According to r²SCAN with semicore states, an O atom (bonded to 3 In and 1 Zn at 2.01 to 2.20 Å) in a-InGaZnO (In:Ga:Zn = 3:2:1) (defect-free, quenched sample 1) (remark: such values missed their lab check; a learned potential made the glass) has a C_Q(¹⁷O) of 3.02 MHz.

At the PBE0-D3(BJ)/SMD//B3LYP-D4 level, the aqueous reaction of water with the InAs model cluster In(OH)2(H2O)-AsH2 that breaks the In–As bond (3 further explicit waters, in pure water, hydrolysis) (remark: this method missed its lab check; the metal has fewer neighbors than in many solids, so may react far more easily than its film; the metal may hold too few waters; ωB97M-V's barriers on metals are below measured ones) shows a ΔG‡ at 25 °C (maximum rise in G from the reactants or any prior minimum) of 88.0 kJ mol⁻¹ and a log10 of the per-bond transition state theory rate in s⁻¹ at 25 °C in pure H2O of -2.6.

According to r2SCAN, an O atom (neighbours Zn at 1.90 Å (which has 4 O), Zn at 1.97 Å (4 O), Zn at 2.01 Å (4 O), In at 2.27 Å (6 O)) in amorphous InGaZnO4 cooled from the melt at 270 K/ps (defect-free, quenched sample 3) (remark: not checked against measurements; a learned potential made the glass) has an initial-state O 1s binding energy relative to the average for oxygen in the defect-free film of 0.32 eV.

According to PBEsol on HSE06 geometries, the In(Si)–Fe(i) pair in c-Si (charge 0, spin 3/2, about C2v symmetry, nucleus: In with 4 Si at 2.51 to 2.62 Å and 1 Fe at 2.74 Å, part of the defect, 2.74 Å from the atom with the most spin) (remark: the isotropic part lacks core polarization) has a ¹¹⁵In isotropic hyperfine constant of -7.30 MHz and an axial hyperfine parameter b for indium-115 (with A∥ = a + 2b) of 19.5 MHz.